Calculated properties

We ran r2SCAN+rVV10 on a (131)-oriented BaCuScSe3 surface (space group Cmcm) and found that its surface energy γ is 0.71 J/m2.